Computed values

formula	space group	system	functional	result
rhombohedral RbBrF2	R-3m	-	PBEsol	elastic tensor component C44 -0.84 GPa
CaPt7Sb2P2	I4/mmm	neutral P vacancy, 24-atom cell, from the pure elements	PET-OMat-S (machine-learned potential)	formation energy 3.10 eV
Ta15MoSi8	Imm2	-	r²SCAN	lattice parameter along the a axis 8.696 Å; b lattice parameter 10.09 Å; lattice parameter c 8.704 Å
Zr3GeO8	I-42m	Li substituting for Ge, 1 in 4	GAM	net spin magnetisation per cell 3 Bohr magnetons; largest on-site spin moment 0.409 Bohr magnetons